bimolecular gas-phase insertion step SiH2 + Ga(CH3)3 → Ga(SiH2CH3)(CH3)2 by ωB97X-D3(BJ) => distance between the Ga and C atoms of the reacting bond in the first reactant 1.97 Å, Mayer bond order of the reacting Ga-C bond in the first reactant 1.03, atomic charge of Ga in the first reactant from Hirshfeld population analysis 0.52 e
bare α-Al2O3(0001), ordered monolayer of the amine C6H7N (R-NH2 → RNH2*, R = phenyl), 3.41 molecules per nm², 2 per cell by r²SCAN+rVV10 on rev-vdW-DF2 geometries (remark: not checked against measurements) => SAM formation energy per molecule vs the unfunctionalized surface and gas-phase precursor (negative if exothermic) -1.98 eV
the reaction chain-C6* → 2 CCC* on Al/Sc-terminated Al3Sc(111), chain-C6: a chain of bare carbon atoms by optB88-vdW//rev-vdW-DF2 (remark: not checked against measurements) => reaction energy with each species adsorbed separately -0.27 eV
aqueous conversion of [Hf(C6H5O2)(OH)(H2O)5]²⁺ (dodecahedral, singlet, ligand bound by 1 phenolic O and 1 phenolic OH, protonated at coordinated phenolic O) to [Hf(C6H4O2)(H2O)6]²⁺ (dodecahedral, singlet, ligand bound by 2 phenolic O), balanced by liquid water; ligand, in any protonation state: catecholate by ωB97M-V/SMD//B3LYP-D4 with 12 explicit outer waters and a learned potential's vibrations (remark: not checked against measurements; unsure by about 10 kJ/mol) => ΔG° at 25 °C 10.0 kJ mol⁻¹
amorphous Ga2O3 (a-Ga2O3), O vacancy holding one H (charge 0; as H on metal; the missing O was bonded to 3 Ga; nearest metals Ga at 1.8 Å, Ga at 2.0 Å, Ga at 2.2 Å, Ga at 3.2 Å and Ga at 3.3 Å) by HSE06 on r²SCAN geometries (remark: not checked against measurements; a learned potential made the glass; this form is never the stable one in HSE06) => In, Ga and H hyperfine-induced ESR width (SD of the full spectrum about its centre) 189.7 mT, second-moment width √M2 of the full In, Ga and H ESR hyperfine envelope omitting the nucleus with the largest share of M2 18.3 mT, participation ratio P of the spin distribution (~180-atom cell, whole cell = 1) 0.018
bare molybdenum(110), reaction [C6H17N2Si]* + Mo(MeCp)(CO)2(NO) → [C6H17N2Si]Mo(MeCp)(CO)(NO)* + CO (Mo(MeCp)(CO)2(NO) = dicarbonyl(methylcyclopentadienyl)(nitrosyl)molybdenum) at a full inhibitor layer of bis(dimethylamino)dimethylsilane (bound by SiMe2(NMe2)2 → SiC6H17N2* + ½ H2; 2.0 per nm²), 1.54 nm² cell, gas at 10 Pa by transition-state theory on r²SCAN+rVV10 (remark: not checked against measurements; an unconfirmed saddle; with estimated vibrations) => log10(ν / s⁻¹) of the reaction out of the adsorbed state at 250 °C 9.3, lg(k/s⁻¹) for the reaction starting from the adsorbed state, 250 °C -12.4
dissociative electron capture by gaseous IrH(CO)3 to form the IrH(CO)2⁻ anion and neutral CO by PBE0-D3(BJ)//ωB97X-D3(BJ) (remark: not checked against measurements) => thermochemical threshold Eth(0 K) 0.41 eV
F⁻ formation from gaseous TaFCl4 by electron-induced ion-pair dissociation, leaving TaCl4⁺ by PBE0-D3(BJ)//ωB97X-D3(BJ) (remark: not checked against measurements) => thermochemical threshold Eth(0 K) 9.15 eV
polar orthorhombic (Pca2_1) HfO2, Sc on 6.25% of cation sites, compensating O vacancies on 1.56% of O sites, uncompensated O vacancies on 1.56% of O sites, stress-free, one quasi-random Hf30Sc2O62 cell, single domain, axis 1 the long one and 3 along the polarization as counted from fluorite by DFT-r2SCAN (remark: not checked against measurements) => e33 piezoelectric coefficient -1.22 C m⁻², e31 piezoelectric coefficient -1.51 C m⁻², e32 piezoelectric coefficient -1.27 C m⁻², e15 piezoelectric coefficient -0.24 C m⁻², e24 piezoelectric coefficient 0.63 C m⁻²
reaction Ru(dmbd)(CO)3* + O* → Ru(CO)3* + CH3C(CH2)C(CH3)CH2O* on Ru(10-15), dmbd: 2,3-dimethylbutadiene by optB88-vdW//rev-vdW-DF2 (remark: the same calculation in rev-vdW-DF2 missed its lab check; only an estimate, as no saddle converged) => activation energy Ea (reference: reactants adsorbed separately) 2.38 eV
clean NiAl(110), F atom (bonded to Al of the surface; one of 2 alike) of reacted SF6 (split into F3S (on Ni) and 3 × F (on Al)), coverage 1.08 per nm² by r²SCAN on r²SCAN+rVV10 geometries (remark: other products may be lower) => ground-state Bader charge of F -0.87 e, Bader charge on core-ionised F, counting the hole's positive charge -0.08 e, change in adsorbate Bader electron population from the ground state to the core-hole state (overestimates electron transfer) 0.40, range of initial-state F 1s core-level shifts among like atoms (max − min) 0.14 eV
the reaction CH3CH2CH3* → CH3CH2CH2* + H* on Si-terminated NiSi2(111) by RPBE//rev-vdW-DF2 (remark: the reactant is unbound in this method, so this means little) => intrinsic activation energy of the surface step, from the adsorbed reactant 1.75 eV
reaction Ir(acac)(CO)2* + O* → Ir(CH3C(O)CC(CH3)O)(CO)2* + OH* on Ir(211), acac: acetylacetonate by harmonic transition-state theory on rev-vdW-DF2 (remark: this method missed its lab check on barriers) => base-10 logarithm of the per-site forward rate constant in s⁻¹ at 200 °C and unit coverages -9.1, base-10 logarithm of the per-site forward rate constant in s⁻¹ at 300 °C and unit coverages -5.3, base-10 logarithm of the per-site forward rate constant in s⁻¹ at 400 °C and unit coverages -2.6, log10 of the reverse rate constant in s⁻¹ at 300 °C, per site at unit coverages -6.8
van der Waals stack of 8 WSe2 monolayers in AbA BcB CaC AbA BcB CaC AbA BcB registry, sites lettered from the bottom, anions in capitals by rev-vdW-DF2 (remark: not checked against measurements) => mean electrostatic potential at the atomic positions in layer 2 referenced to that in layer 1 (bottom layer counted first) -42.9 mV, mean electrostatic potential at the atomic positions in layer 3 referenced to that in layer 2 (bottom layer counted first) -53.4 mV, mean electrostatic potential at the atomic positions in layer 4 referenced to that in layer 3 (bottom layer counted first) -53.4 mV, mean electrostatic potential at the atomic positions in layer 5 referenced to that in layer 4 (bottom layer counted first) -53.2 mV, mean electrostatic potential at the atomic positions in layer 6 referenced to that in layer 5 (bottom layer counted first) -53.3 mV, mean electrostatic potential at the atomic positions in layer 7 referenced to that in layer 6 (bottom layer counted first) -53.6 mV
SrPd2Bi2 (space group P21/m), r2SCAN structure, axes b < a < c by DFT-HSE06 (remark: without dispersion, so weakly bound layers or chains may lie too far apart) => vF (Fermi-surface average) 7.03 ×10⁵ m/s
amorphous Si3N4 with 4.3 NH2 and 4.3 NH per nm², Ge2H6 adsorbed, 1.16 nm² cell, gas at 10 Pa by transition-state theory on ωB97M-V//r²SCAN+rVV10 (remark: not checked against measurements; one patch of a glass that a learned potential made; the slab has a lower form) => log10 θ_mol,eq (fractional, non-reactive) at 250 °C -7.3